Simulation summary

Within r2SCAN+rVV10//rev-vdW-DF2, the reaction HI* → H* + I* on Ru(0001) precovered with 3.1 Me-amd per nm² (1.59 nm² cell, Me-amd: N,N'-dimethylacetamidinate) (remark: the same calculation in rev-vdW-DF2 missed its lab check on clean surfaces' barriers; any barrier to entering the layer is left out; the saddle is mainly another motion than the bond's breaking) is found to have a saddle-point energy with respect to the gaseous reactant of -0.29 eV. Within RPBE//rev-vdW-DF2, the reaction Ir(MeCp)(cod)* → Ir(cyclo[CCH2CH2CHCHCH2CH2CH])(MeCp)* + H* on Ir(211) precovered with 7.7 CO per nm² (1.82 nm² cell, cod: 1,5-cyclooctadiene) is found to have a saddle-point energy with respect to the gaseous reactant of 5.20 eV. Within rev-vdW-DF2, the reaction Mo(CH2CHCH2)Cp(CO)2* → Mo(CH2CHCH2)Cp(CO)* + CO* on Mo(321) precovered with 1.8 (Cp) per nm² (slab cell with a surface area of 1.67 nm²) (remark: this method missed its lab check on clean surfaces' barriers) is found to have a saddle-point energy with respect to the gaseous reactant of -4.67 eV. Within RPBE//rev-vdW-DF2, the reaction Rh(cod)(Cp)* → Rh(cod)* + (Cp)* on Rh(211) precovered with 1.1 (Cp) per nm² (1.78 nm² cell, cod: 1,5-cyclooctadiene) is found to have a saddle-point energy with respect to the gaseous reactant of 1.51 eV and a change in transition-state energy from the clean surface, with both energies relative to the gas of 1.24 eV.